| Formula | Space group | Case | Theory | Four-phonon scattering rate of heat-carrying phonons normalized to their total rate at 100 K (Boltzmann equation, r2SCAN functional) [%] | Λ at κ_cum/κ_L = 0.5 (r2SCAN phonon BTE, 100 K) [nm] |
|---|---|---|---|---|---|
| rhombohedral Ba3Mn2O8 | R-3m, #166 | temperature: 100, grain: 150 | r²SCAN | 24.6 | 22.5 |